Calculated properties

a 5-atom Ir cluster on monolayer MoTe2, lowest heaped or upright form by r2SCAN+rVV10 => minimum Ir–Ir distance within the cluster 2.40 Å, shortest adsorbate–Te(surface) distance 2.47 Å, cluster net charge from Bader analysis -1.06 e, net Hirshfeld spin moment of the cluster 0.7 μB, E_adh, frozen free-cluster reference (positive = bound) 7.20 eV
cluster of 6 Ir atoms on the bare TiN(100) surface, lowest heaped or upright form by r2SCAN+rVV10 => minimum Ir–Ir distance within the cluster 2.40 Å, shortest adsorbate–N(surface) distance 1.98 Å, cluster net charge from Bader analysis -1.85 e, net Hirshfeld spin moment of the cluster 1.6 μB, E_adh, frozen free-cluster reference (positive = bound) 13.62 eV
2-atom Ir cluster on β-Si3N4(0001) with 6.0 Si-H and 6.0 NH per nm², lowest form found, including any reaction with the surface by r2SCAN+rVV10 (remark: it reacts with the surface, and a lower structure may well be missing) => minimum Ir–Ir distance within the cluster 2.44 Å, shortest adsorbate–H(surface) distance 1.59 Å, cluster net charge from Bader analysis -1.00 e, net Hirshfeld spin moment of the cluster 0.1 μB, E_adh, frozen free-cluster reference (positive = bound) 6.49 eV
Ir_2 cluster adsorbed on Ir(111), lowest flat-lying form by r2SCAN+rVV10 => minimum Ir–Ir distance within the cluster 2.43 Å, shortest adsorbate–Ir(surface) distance 2.44 Å, cluster net charge from Bader analysis -0.09 e, net Hirshfeld spin moment of the cluster 0.6 μB, E_adh, frozen free-cluster reference (positive = bound) 7.88 eV